Calculated properties

compound & space group & case & theory & remark & nearest-neighbor distance of Sc in bulk, q = -1 [Å] & Löwdin charge of Sc in the bulk, charge state -1 [e] \\
\hline
SiC & F-43m & Sc on Si's site at the Si core of the Lomer edge dislocation, Burgers vector 1/2⟨110⟩, line along ⟨110⟩, glide plane (001), core structure: 5/7 ring, one defect per 12.3 Å of line & r2SCAN & the crystal between the cell's cores is strongly sheared & 2.10 & 1.04 \\